Simulation summary

Compound; Method; Remark; Result
single tin adatom at the B-type step edge, with its triangular microfacet, on titanium (0001); DFT-PBEsol; "the same calculation in r2SCAN+rVV10 missed its lab check on barriers; the adatom is metastable, as it's lower once it enters or rearranges the surface"; "Ed for hopping along the lower side of the step edge 0.095 eV; push-out barrier for step descent, from the upper edge 0.073 eV"
a single Ti adatom at a B step (with a triangular microfacet) of Al(111); RPBE; "the same calculation in r2SCAN+rVV10 missed its lab check on barriers; the adatom is metastable, as it's lower once it enters or rearranges the surface; functionals disagree on its spin"; "Ed for hopping along the lower side of the step edge 0.194 eV; hopping barrier for interlayer transport down the step, measured from the upper-edge site 0.593 eV; push-out barrier for step descent, from the upper edge 0.065 eV"